Q: What does B2GP-PLYP-D3(BJ)//ωB97X-D3(BJ) give for gas-phase InCl3(AsH3) fragmentation yielding InCl3 and AsH3 (remark: not checked against measurements)?
A: The bond strength (BDE, 0 K) is 0.70 eV.

Task: estimate the B2GP-PLYP-D3(BJ)//ωB97X-D3(BJ) result for HNC → CN + H (gas phase) (parent molecule: hydrogen isocyanide) (remark: not checked against measurements).
Answer: bond strength (BDE, 0 K) 4.85 eV

Task: estimate the B2GP-PLYP-D3(BJ)//ωB97X-D3(BJ) result for the gas-phase dissociation GeHMeCl → GeMeCl + H (remark: not checked against measurements).
Answer: bond strength (BDE, 0 K) 1.79 eV

Q: What does B2GP-PLYP-D3(BJ)//ωB97X-D3(BJ) give for the gas-phase dissociation AcOMe → CH3C(O)OCH2 + H (parent molecule: methyl acetate) (remark: not checked against measurements; a structure keeps a stray imaginary mode)?
A: The bond strength (BDE, 0 K) is 4.11 eV.

Task: estimate the r2SCAN-D4//ωB97X-D3(BJ) result for the gas-phase dissociation Ga(C5Me5)Me2 → Ga(C5Me5)Me + CH3 (remark: not checked against measurements).
Answer: bond strength (BDE, 0 K) 2.79 eV

Q: What does ωB97M-V//ωB97X-D3(BJ) give for the gas-phase dissociation GaFCl2 → GaCl2 + F (remark: not checked against measurements)?
A: The bond strength (BDE, 0 K) is 5.14 eV.

Task: estimate the CCSD(T)//ωB97X-D3(BJ) result for the gas-phase dissociation InH3(py) → InH2(py) + H (py: pyridine) (remark: not checked against measurements).
Answer: bond strength (BDE, 0 K) 3.15 eV

Q: What does ωB97M-V//ωB97X-D3(BJ) give for the gas-phase dissociation HNiPr2 → NiPr2 + H (parent molecule: diisopropylamine) (remark: not checked against measurements)?
A: The bond strength (BDE, 0 K) is 3.97 eV.

Task: estimate the B2GP-PLYP-D3(BJ)//ωB97X-D3(BJ) result for the gas-phase dissociation AlCl3(NHMe2) → AlCl2(NHMe2) + Cl (remark: not checked against measurements).
Answer: bond strength (BDE, 0 K) 5.37 eV

Q: What does B2GP-PLYP-D3(BJ)//ωB97X-D3(BJ) give for the gas-phase dissociation Te(vinyl)Cl → TeCl + C2H3 (remark: not checked against measurements)?
A: The bond strength (BDE, 0 K) is 2.62 eV.

Q: What does PBE0-D3(BJ)//ωB97X-D3(BJ) give for the reaction RuS(g) → Ru(g) + S(g) (remark: not checked against measurements; an atom's spin-orbit lowering may be too small)?
A: The bond strength (BDE, 0 K) is 4.01 eV.

Q: What does B2GP-PLYP-D3(BJ)//ωB97X-D3(BJ) give for the gas-phase dissociation Hf(SiH3)(OMe)3 → Hf(OMe)3 + SiH3 (remark: not checked against measurements)?
A: The bond strength (BDE, 0 K) is 2.95 eV.

Task: estimate the ωB97M-V//ωB97X-D3(BJ) result for the gas-phase dissociation GaMe3 → GaMe2 + CH3 (remark: not checked against measurements).
Answer: bond strength (BDE, 0 K) 3.23 eV

Q: What does ωB97M-V//ωB97X-D3(BJ) give for gas-phase GeCl2(OH) fragmentation yielding GeCl2 and OH (remark: not checked against measurements)?
A: The bond strength (BDE, 0 K) is 2.13 eV.

Q: What does ωB97M-V//ωB97X-D3(BJ) give for the gas-phase dissociation BH(OH2) → B(OH2) + H (remark: not checked against measurements; a structure keeps a stray imaginary mode; the neutral has a lower form)?
A: The bond strength (BDE, 0 K) is 3.66 eV.

Q: What does PBE0-D3(BJ)//ωB97X-D3(BJ) give for the gas-phase dissociation Nb(NtBu)Br3 → NbBr3 + NtBu (remark: not checked against measurements; the double hybrid and the other functionals disagree)?
A: The bond strength (BDE, 0 K) is 5.51 eV.

Q: What does B2GP-PLYP-D3(BJ)//ωB97X-D3(BJ) give for the gas-phase dissociation Si(nBu)Cl3 → Si(nBu)Cl2 + Cl (remark: not checked against measurements)?
A: The bond strength (BDE, 0 K) is 4.74 eV.

Task: estimate the r2SCAN-D4//ωB97X-D3(BJ) result for the gas-phase dissociation Rh(iPr-amd) → Rh + iPr-amd (iPr-amd: N,N'-diisopropylacetamidinato) (remark: not checked against measurements; a ground state's spin is unsure; an atom's spin-orbit lowering may be too small).
Answer: bond strength (BDE, 0 K) 2.98 eV

Task: estimate the B2GP-PLYP-D3(BJ)//ωB97X-D3(BJ) result for gas-phase Sn(OH)4 fragmentation yielding Sn(OH)3 and OH (remark: not checked against measurements).
Answer: bond strength (BDE, 0 K) 3.74 eV

Q: What does r2SCAN-D4//ωB97X-D3(BJ) give for gas-phase RuF2(OH) fragmentation yielding RuF2 and OH (remark: not checked against measurements)?
A: The bond strength (BDE, 0 K) is 2.67 eV.

Task: estimate the PBE0-D3(BJ)//ωB97X-D3(BJ) result for the gas-phase dissociation Ta(NtBu)(NMe2)3 → Ta(NMe2)3 + NtBu (remark: not checked against measurements).
Answer: bond strength (BDE, 0 K) 6.12 eV

Task: estimate the PBE0-D3(BJ)//ωB97X-D3(BJ) result for the gas-phase dissociation SiCl2(OEt) → SiCl(OEt) + Cl (remark: not checked against measurements).
Answer: bond strength (BDE, 0 K) 2.85 eV

Q: What does PBE0-D3(BJ)//ωB97X-D3(BJ) give for the gas-phase dissociation C3F8 → n-C3F7 + F (parent molecule: octafluoropropane) (remark: not checked against measurements)?
A: The bond strength (BDE, 0 K) is 5.12 eV.

Task: estimate the B2GP-PLYP-D3(BJ)//ωB97X-D3(BJ) result for the gas-phase dissociation tBuNHNH2 → tBu + N2H3 (parent molecule: tert-butylhydrazine) (remark: not checked against measurements).
Answer: bond strength (BDE, 0 K) 2.64 eV

Q: What does CCSD(T)//ωB97X-D3(BJ) give for the gas-phase dissociation 1,3-C4F6 → CF2CFCCF2 + F (parent molecule: hexafluoro-1,3-butadiene) (remark: not checked against measurements)?
A: The bond strength (BDE, 0 K) is 4.67 eV.

Task: estimate the ωB97M-V//ωB97X-D3(BJ) result for the gas-phase dissociation ZrCp(OH)3 → ZrCp(OH)2 + OH (remark: not checked against measurements).
Answer: bond strength (BDE, 0 K) 5.04 eV

Q: What does B2GP-PLYP-D3(BJ)//ωB97X-D3(BJ) give for the gas-phase dissociation Rh(CO) → Rh + CO (remark: not checked against measurements; a ground state's spin is unsure; an atom's spin-orbit lowering may be too small)?
A: The bond strength (BDE, 0 K) is 2.34 eV.

Q: What does CCSD(T)//ωB97X-D3(BJ) give for gas-phase As(NH2)3 fragmentation yielding As(NH2)2 and NH2 (remark: not checked against measurements)?
A: The bond strength (BDE, 0 K) is 3.03 eV.

Q: What does CCSD(T)//ωB97X-D3(BJ) give for the gas-phase dissociation PH(NHMe)2 → PH(NHMe) + NHMe (remark: not checked against measurements)?
A: The bond strength (BDE, 0 K) is 3.15 eV.

Q: What does r2SCAN-D4//ωB97X-D3(BJ) give for the gas-phase dissociation Sn(allyl)Cl3 → Sn(allyl)Cl2 + Cl (remark: not checked against measurements)?
A: The bond strength (BDE, 0 K) is 3.42 eV.

Task: estimate the CCSD(T)//ωB97X-D3(BJ) result for MoO2ClBr → MoO2Cl + Br (gas phase) (remark: not checked against measurements; some of this molecule's thresholds have a large triples correction).
Answer: bond strength (BDE, 0 K) 3.57 eV

Q: What does ωB97M-V//ωB97X-D3(BJ) give for SnOBr → SnO + Br (gas phase) (remark: not checked against measurements)?
A: The bond strength (BDE, 0 K) is 1.40 eV.